{"compound": "orthorhombic HfZr5N3", "space_group": "Cmmm, no. 65", "system": "species: O2", "method": "r²SCAN", "energy given off on taking up O2 [eV per molecule]": 11.30, "mass that the first step takes up as O2 [%]": 1.1}
{"compound": "orthorhombic Co2RuSn2(001) slab", "space_group": "Pmma, no. 51", "method": "r²SCAN", "adsorption energy of H2O by r2SCAN [eV]": -0.35, "adsorption energy of NH3 by r2SCAN [eV]": -0.60, "adsorption energy of H2O less that of NH3 by r2SCAN [eV]": 0.248}
{"compound": "BaLaMgRuO6", "space_group": "R3", "method": "r²SCAN", "formation energy [eV per atom]": -2.65}
{"compound": "cubic Li2CuSn", "space_group": "Fm-3m, no. 225", "method": "r²SCAN", "calculated band gap [eV]": 0.00}